Relaxed structures from a DFT study of these cases:
- a regular Ge-Ge bond with added F near the interface of nitrided GeO2 on Ge(001)
- a regular Ge-Ge bond near the interface of nitrided GeO2 on Ge(001)

They can include metastable forms and reference structures, such as a clean host or a free molecule. Learned potentials proposed many of the starting structures, and made any amorphous part.

A periodic cell (FGe125H4N8O56, net moment 1 μB), relaxed in HSE06:
194
Lattice="11.3532 0 0 0 11.3532 0 0.4159 -0.037 28.0251" pbc="T T T"
O 5.537 0.012 0.201
O 0.182 6.218 0.349
O 5.273 5.886 0.402
Ge 7.031 6.046 0.422
Ge 1.201 0.926 0.88
Ge 4.584 10.017 0.855
Ge 4.368 4.469 1.04
Ge 10.636 10.61 1.009
Ge 9.566 3.491 1.063
Ge 7.684 1.895 1.19
Ge 1.497 7.129 1.171
Ge 8.693 5.589 2.227
Ge 5.965 8.448 2.182
Ge 0.204 2.742 2.26
Ge 5.806 2.917 2.331
Ge 0.16 8.751 2.345
Ge 2.978 11.284 2.293
Ge 8.779 0.085 2.375
Ge 2.917 5.703 2.505
Ge 10.039 7.191 3.603
Ge 7.289 9.936 3.64
Ge 4.378 1.436 3.666
Ge 4.446 7.194 3.713
Ge 10.148 1.466 3.84
Ge 1.498 4.21 3.753
Ge 7.212 4.341 3.77
Ge 1.619 9.975 3.849
Ge 5.841 0.022 5.065
Ge 2.964 2.825 5.145
Ge 0.079 5.712 5.072
Ge 8.652 8.549 5.122
Ge 0.187 0.043 5.233
Ge 8.668 2.904 5.157
Ge 5.814 5.766 5.168
Ge 3.032 8.54 5.199
Ge 7.251 1.436 6.519
Ge 4.394 4.283 6.527
Ge 1.563 7.081 6.519
Ge 1.583 1.452 6.628
Ge 10.062 4.327 6.568
Ge 7.246 7.159 6.575
Ge 10.1 9.942 6.562
Ge 4.454 9.982 6.559
Ge 5.822 2.858 7.925
Ge 0.169 8.512 7.948
Ge 3.016 0.016 7.983
Ge 8.672 0.03 7.955
Ge 0.138 2.896 7.986
Ge 2.977 5.683 7.966
Ge 8.66 5.74 7.973
Ge 5.836 8.562 8.002
Ge 7.23 4.299 9.334
Ge 4.423 1.443 9.364
Ge 10.072 1.46 9.404
Ge 1.571 4.28 9.406
Ge 4.396 7.117 9.4
Ge 10.098 7.133 9.378
Ge 1.601 9.916 9.371
Ge 7.272 9.979 9.391
Ge 5.84 0.042 10.775
Ge 2.999 2.833 10.782
Ge 8.624 2.925 10.783
Ge 5.835 5.683 10.791
Ge 11.508 5.724 10.787
Ge 8.687 8.548 10.788
Ge 0.172 11.337 10.757
Ge 2.993 8.528 10.853
Ge 1.605 1.371 12.177
Ge 7.18 1.516 12.183
Ge 4.423 4.236 12.195
Ge 10.05 4.361 12.192
Ge 7.27 7.121 12.19
Ge 10.12 9.933 12.204
Ge 4.475 9.967 12.221
Ge 1.547 7.094 12.259
Ge 11.458 2.823 13.439
Ge 8.659 0.093 13.456
Ge 3.001 5.614 13.585
Ge 5.887 8.519 13.63
Ge 3.074 0.017 13.653
Ge 5.755 2.838 13.723
Ge 8.676 5.797 13.693
Ge 11.471 8.493 13.706
Ge 10.039 1.48 14.883
Ge 1.518 4.126 14.876
Ge 7.344 10.053 14.923
Ge 7.271 4.278 15.007
Ge 4.422 7.055 14.965
Ge 1.653 9.918 15.003
Ge 4.372 1.396 15.268
Ge 9.983 7.227 15.295
Ge 11.564 0.107 16.165
Ge 0.341 5.733 16.247
Ge 8.724 2.907 16.35
Ge 5.967 5.817 16.378
Ge 2.772 8.161 16.355
Ge 2.513 2.57 16.528
Ge 9.063 9.288 16.502
Ge 5.976 11.301 16.514
O 1.628 6.863 16.596
O 7.063 7.166 16.808
N 1.227 1.34 17.198
H 9.661 3.752 17.204
N 10.473 10.313 17.177
O 5.013 10.202 17.522
Ge 7.234 1.633 17.77
O 11.535 4.791 17.764
O 5.348 5.285 17.95
O 5.706 2.518 18.049
N 2.94 3.626 18.035
O 3.265 8.216 18.041
N 8.107 9.388 18.109
Ge 7.326 7.781 18.439
Ge 4.683 3.808 18.607
Ge 1.568 0.648 18.835
Ge 4.596 9.035 18.754
Ge 11.103 9.644 18.784
O 1.382 10.259 18.778
Ge 1.524 4.462 18.858
O 11.224 7.916 18.938
O 8.435 6.658 19.129
O 3.223 0.946 19.264
N 8.204 1.142 19.292
O 5.81 7.895 19.258
Ge 8.426 10.643 19.461
O 1.862 5.988 19.619
O 8.633 3.961 19.742
O 10.029 10.237 20.041
O 0.475 0.95 20.149
O 0.842 3.614 20.21
Ge 0.494 6.897 20.218
O 4.141 9.729 20.274
O 4.812 3.811 20.352
Ge 8.864 5.573 20.396
Ge 3.922 0.042 20.59
Ge 8.47 2.432 20.61
O 7.172 10.207 20.568
O 5.394 0.916 20.84
O 10.516 5.928 20.838
Ge 11.628 2.318 21.189
Ge 5.398 2.56 21.432
O 1.204 7.82 21.501
O 9.925 2.338 21.601
O 7.12 2.708 21.741
O 7.795 5.706 21.768
O 2.896 0.13 21.978
O 8.195 8.48 22.317
Ge 7.26 9.962 22.284
O 1.248 2.287 22.651
O 4.214 2.585 22.742
Ge 7.588 6.988 22.93
H 5.88 9.937 22.892
Ge 2.802 1.547 22.993
O 8.287 11.2 23.002
Ge 1.605 7.401 23.135
O 5.907 7.268 23.262
O 1.67 5.636 23.369
O 3.189 8.024 23.549
O 11.667 8.246 23.961
H 8.282 3.792 24.327
O 8.604 6.664 24.27
Ge 4.556 7.257 24.341
O 2.938 0.884 24.587
O 4.232 5.569 24.639
Ge 8.58 11.258 24.724
Ge 2.562 5.099 24.807
O 9.431 1.379 25.096
Ge 11.1 9.291 25.224
O 9.42 9.773 25.154
O 2.631 3.428 25.292
N 8.288 3.983 25.323
O 0.486 10.879 25.304
O 6.955 11.219 25.441
Ge 8.796 5.681 25.667
Ge 2.075 -0.002 25.818
O 4.936 8.079 25.832
O 10.518 5.628 25.95
O 1.903 6.22 25.96
O 2.802 9.808 26.097
O 5.036 1.849 26.232
Ge 8.961 2.602 26.289
Ge 3.448 2.526 26.604
Ge 11.728 6.593 26.69
O 11.337 8.304 26.657
Ge 6.381 0.857 26.775
O 8.043 6.649 26.931
Ge 3.918 8.847 27.042
N 2.259 1.215 27.168
O 10.271 3.171 27.335
N 7.843 1.69 27.395
H 10.48 10.24 27.668
O 3.683 3.7 27.878
O 2.952 7.69 27.919
F 7.673 4.279 27.974
